Task: estimate the revPBE+D3(BJ) result for orthorhombic SrSnO3 (space group No. 62).
Answer: harmonic mean of the directional hole effective masses 2.172 m_0

Task: estimate the GGA-PBE result for Bi2VAsO8 (space group No. 82).
Answer: harmonic mean of the directional hole effective masses 1.199 m_0

Q: What does PBE+D3 give for orthorhombic tridymite (SiO2) (space group C2221) (-1% uniaxial strain along [010]) (remark: doubtful)?
A: The harmonic mean of the directional hole effective masses is 2.331 m_0.

Task: estimate the GLLB-SC result for T2-MgAl2C2 (+2.4% biaxial strain in the (0001) plane).
Answer: harmonic mean of the directional hole effective masses 0.694 m_0